Calculated properties

1. gas-phase reaction SiH3(NsBu2) + H2O → SiH2(NsBu2)(OH) + H2: ωB97M(2)//PBE0-D3(BJ) enthalpy change of the reaction at 298 K -96.8 kJ/mol
2. gaseous IrCp⁺, doublet, cation of: (cyclopentadienyl)iridium: ωB97X-D3(BJ) vibrational zero-point energy 2.270 eV
3. dissociation of adsorbed CF<sub>3</sub>C(O)CC(CF<sub>3</sub>)O into CF<sub>2</sub>C(O)CC(CF<sub>3</sub>)O* and F* on Al-terminated θ-CuAl<sub>2</sub>(001): optB88-vdW//rev-vdW-DF2 (remark: not checked against measurements) reaction energy for separately adsorbed reactants and products -1.75 eV
4. substitutional S on the Al site at the Σ7(321)[-111] symmetric tilt grain boundary in CsCl-type NiAl, 1.09 solute atoms per nm²: DFT-PBEsol (remark: not checked against measurements) E<sub>seg</sub> (best site, relative to the matching site in bulk NiAl, negative if bound) -1.02 eV
5. one Nb atom on suspended single-layer 1H-WS<sub>2</sub> with two adjacent S2 double vacancies, each an empty column: RPBE on r2SCAN+rVV10 geometries (remark: not checked against measurements; leaving the opening costs more) cross-layer diffusion barrier starting at the landing site 2.83 eV
6. hydroxylated monoclinic HfO2(-111), with 2.3 terminal OH and 2.3 bridging OH per nm², reaction Ru(chd)(CO)3 → Ru(chd)(CO)2* + CO (neutral ligand's displacement; chd = 1,3-cyclohexadiene), 1.31 nm² cell: r2SCAN+rVV10 zero-point correction to E<sub>a</sub> from the adsorbed state -0.05 eV, ΔE<sub>ZPE</sub> of the TS with respect to the separated reactants -0.04 eV, ΔE<sub>ZPE</sub> of adsorption, prior to reaction 0.01 eV, zero-point vibrational energy (ZPVE) correction to the reaction energy between separated reactants and separated products -0.09 eV
7. orthorhombic LaRhGe<sub>2</sub> in Cmcm, No. 63, r2SCAN structure, axes c < a < b: LAK average Fermi velocity 6.62 ×10⁵ m/s
8. α-cristobalite SiO2(101) with 4.9 single silanols per nm², cell's unreacted O-H bonds (4, held in place) around the step O-HfCl3* + NH3 → O-HfCl2(NH2)* + HCl (earlier: HfCl4 binds at O-H and loses Cl as HCl), 1.6 nm² cell: PBEsol Born charges (remark: not checked against measurements; the product may have lower forms; rough, from few k-points) total IR absorption intensity of these bonds' stretches in the step's product state (E-field along the surface normal) 103 km/mol
9. K atom dissolved interstitially in amorphous Ru<sub>50</sub>Ta<sub>50</sub>, relaxed from the largest voids, mean over sites: DFT-r2SCAN (remark: a learned potential made the glass) QTAIM charge of K at the equilibrium position 0.48 e, V<sub>Bader</sub>(K) at the energy minimum 13.4 Å^3, μ(K) at the equilibrium site 0.0 μB, minimum interatomic distance to K at its resting site 2.65 Å
10. oxygen vacancy (V_O) in the vicinity of the β-Ga<sub>2</sub>O<sub>3</sub>(-201)/amorphous Al<sub>2</sub>O<sub>3</sub> interface, 0.8 Å into the β-Ga2O3 from interface 2, at a site bonded to 3 Ga, Fermi level at the VBM of β-Ga2O3, against O2 molecules: DFT-HSE06 (remark: one site in one model; not checked against measurements) formation energy (q = +1) 1.77 eV, formation energy (q = 0) 4.48 eV
11. amorphous Zn<sub>2</sub>SiO<sub>4</sub> network, reaction Zn-O + H2O → Zn-OH + H-O of one molecule with one Zn-O bond, lowest found in a search over such bonds: r2SCAN+rVV10 (remark: barely checked against measurements; a learned potential made the glass; probably about 0.2 eV too low, to judge by coupled cluster on molecules; the search is unsure in glasses with a metal; the molecule may have easier ways to react; the attacked bond doesn't fully break) relative TS energy ΔE<sub>TS</sub> (w.r.t. the gas-phase reactant and guest-free glass) -0.83 eV
12. bond cleavage in isolated GeCl<sub>3</sub>(O<sub>2</sub>CH)⁻ giving GeCl<sub>3</sub> + O<sub>2</sub>CH⁻: ωB97M-V//ωB97X-D3(BJ) (remark: not checked against measurements) fragmentation energy at 0 K 2.29 eV
13. otherwise adsorbate-free Ge(001)-(2×1), reaction GeH2* → Ge* + H2(g) (elimination from an adsorbed fragment; the group's H leaves with one of its own H atoms) bridging the two atoms of one dimer (Ge and Ge), 2.56 nm² cell: r2SCAN+rVV10 (remark: the surface rearranged as it relaxed) TS distance between the two H atoms that become bonded 1.01 Å, transition-state interatomic distance of the Ge–H bond broken in the reaction, smaller of two values 1.72 Å, TS bond length of the longer of the two Ge–H bonds that are cleaved 1.81 Å, lower-bound estimate of the transition structure's imaginary frequency 749 cm⁻¹
14. InGaZnO<sub>4</sub> (amorphous, quench rate = 270 K/ps), O atom (neighbours Zn at 1.93 Å (which has 4 O), Zn at 1.99 Å (5 O), Zn at 2.03 Å (6 O), In at 2.09 Å (5 O)), defect-free, quenched sample 7: r2SCAN ΔSCF (remark: not checked against measurements; a learned potential made the glass) O 1s binding energy relative to the average for oxygen in the defect-free film -0.11 eV
15. electron-impact polar dissociation of PdH gas to H⁻ + Pd⁺: B2GP-PLYP-D3(BJ)//ωB97X-D3(BJ) (remark: not checked against measurements; includes a large, rough spin-orbit shift) thermodynamic threshold (T = 0 K) 9.95 eV
16. Mo(110)/m-HfO<sub>2</sub>(010)/Mo(110) (+5.6 O/nm²), O atom (bonded to 2 Hf at 2.23 to 2.28 Å and 3 Mo at 2.27 to 2.47 Å; 1.6 Å into the monoclinic HfO2(010) from the electrode's outer plane) in a stack: LAK ΔSCF on r2SCAN geometries (remark: atoms' shifts narrowly missed their lab check; one small model of the interface; the oxide's binding energies are probably too high) O 1s BE (vs. E<sub>F</sub>, calibrated to one measured line) 530.70 eV
17. gas-phase reaction Ta(CH3O)5 → Ta(CH3O)4 + CH3O: ωB97M(2)//PBE0-D3(BJ) (remark: not checked against measurements) molar reaction enthalpy at 298 K 434.0 kJ/mol
18. 3C-silicon carbide in F-43m, No. 216, complex formed by oxygen incorporated on the carbon sublattice and a silicon vacancy defect, 3C polytype, charge 0, spin 1, about C3v symmetry, nucleus: Si with 4 C at 1.83 to 1.91 Å, 1.83 Å from the atom with the most spin, mean of 3 alike: DD-PBE0 on HSE06 geometries (remark: the isotropic part lacks core polarization) A<sub>iso</sub>(²⁹Si) 11.6 MHz, ²⁹Si anisotropic hyperfine parameter b (with A∥ = a + 2b) 0.09 MHz
19. amorphous indium gallium zinc oxide with an atomic ratio of In:Ga:Zn = 2:1:2, O atom (bonded to 3 In and 1 Zn; 2.67 Å from the defect) at an O vacancy holding one H (charge +1; as H on metal; the missing O was bonded to 3 In and 1 Ga; nearest metals Ga at 1.9 Å, In at 2.2 Å, In at 2.4 Å, In at 2.5 Å and Ga at 3.4 Å): DFT-r2SCAN (remark: such values missed their lab check; a learned potential made the glass) oxygen-17 quadrupolar coupling C_Q 3.33 MHz, electric field gradient asymmetry parameter 0.12
20. wet-etch step in which aqueous HF<sub>2</sub>⁻ breaks the Ge-H bond of SiGe (modeled as the cluster GeH(SiH<sub>3</sub>)F-H), 3 further explicit waters, etchant at 1 mol/L, associative path: B3LYP-D4/C-PCM (remark: this method missed its lab check; ωB97M-V's barriers for Ge and SiGe are far above those from measured etch rates) ΔG(lower → upper point) at T = 25 °C using the barrier-determining pair from ωB97M-V 124.1 kJ/mol
21. 2H-phase WSe<sub>2</sub> (P63/mmc) with 3.12% V-for-W substitution (dopant concentration 5.0×10²⁰ cm⁻³), bulk layered crystal, periodic array of neutral dopants, at the undoped r2SCAN+rVV10 lattice, no spin-orbit coupling: r2SCAN on r2SCAN+rVV10 geometries (remark: not checked against measurements) ratio of free-hole concentration to dopant concentration 1
22. gaseous Ta(NtBu)(NEt2), name: (tert-butylimido)(diethylamido)tantalum: binary-encounter-Bethe (BEB) theory on Hartree-Fock orbitals with an ωB97M-V threshold (remark: not checked against measurements; Hartree-Fock's electronic state may differ from DFT's) total electron-impact ionization cross section Q<sub>ion</sub>(50 eV) 28.9 Å², total electron-impact ionization cross section Q<sub>ion</sub>(70 eV) 30.4 Å², total electron-impact ionization cross section Q<sub>ion</sub>(100 eV) 29.5 Å², total electron-impact ionization cross section Q<sub>ion</sub>(200 eV) 23.3 Å², total electron-impact ionization cross section Q<sub>ion</sub>(500 eV) 13.7 Å², total electron-impact ionization cross section Q<sub>ion</sub>(1000 eV) 8.27 Å²
23. wurtzite Al0.75Sc0.25N with In on 16.7% of the cation sites, stress-free, one quasi-random Al28Sc12In8N48 cell, lowest unconstrained path found for polarization reversal in 48 formula units: DFT (LDA) (remark: not checked against measurements) polarisation switching barrier 76.7 meV per formula unit
24. Si(111), with one H on each top Si atom, then modified (H replaced by F: 2.6 per nm²), recoil ejection of F from the surface, kick along the outward normal to the F atom, which has 1 F-Si bond to the surface and is outermost, 1.15 nm² cell at 0 K, one trajectory after a recoil of 6.659 eV: r2SCAN molecular dynamics vertical rise Δz of F at 6.87 fs 0.53 Å, vertical rise Δz of F at 15.18 fs 1.06 Å, vertical rise Δz of F at 24.18 fs 1.52 Å, vertical rise Δz of F at 36.18 fs 2.00 Å, vertical rise Δz of F at 51.18 fs 2.51 Å, vertical rise Δz of F at 67.68 fs 3.00 Å